Simulation summary

- BC2P (space group Pna21): r²SCAN shear modulus 298 GPa, Young's modulus 661 GPa
- Tm5S7 (space group C2/m, No. 12): r2SCAN+rVV10 shear modulus 47 GPa, Young's modulus 121 GPa
- Cs2CoO3 (space group Cmcm, No. 63): r2SCAN+U shear modulus 14 GPa, Young's modulus 36 GPa
- Sc3B4S (space group R-3m, No. 166): r²SCAN shear modulus 146 GPa, Young's modulus 338 GPa
- PbCdSiSe4 (space group Fdd2): r2SCAN+rVV10 shear modulus 16 GPa, Young's modulus 42 GPa
- BeZr6Cl12 (space group R-3, No. 148): r²SCAN shear modulus 16 GPa, Young's modulus 39 GPa
- MoRe (space group Pm-3m, No. 221): r²SCAN shear modulus 142 GPa, Young's modulus 371 GPa
- In4S3 (space group C2/m, No. 12): r²SCAN shear modulus 12 GPa, Young's modulus 31 GPa
- Y2WMoB8 (space group Pmc21, No. 26): r²SCAN shear modulus 203 GPa, Young's modulus 468 GPa
- Cs2WO2Cl2F2 (space group Imm2): r²SCAN shear modulus 6 GPa, Young's modulus 15 GPa
- CuMgHg2GaTe5 (space group C2221): r2SCAN+rVV10 shear modulus 17 GPa, Young's modulus 45 GPa
- CdZnO2 (space group Pmn21, No. 31): r²SCAN shear modulus 26 GPa, Young's modulus 73 GPa